Computed values

crystal; system; theory; remark; Hf 4f binding energy shift with respect to the same atom without the defect [eV]
amorphous SiO₂ with a monoclinic HfO₂(001) overlayer; "Hf atom (bonded to 5 O at 1.97 to 2.29 Å; 1.9 Å from the defect's centre; 1.1 Å into the monoclinic HfO2 from the interface) at an O vacancy (charge +1; spin moment 1 μB; 0.7 Å into the monoclinic HfO2 from the interface) in a stack"; HSE06 ΔSCF; "atoms' shifts narrowly missed their lab check; one small model of the interface; the mean of any spin-split line; the frozen core made Hf's shifts 21% too large in test molecules"; 0.24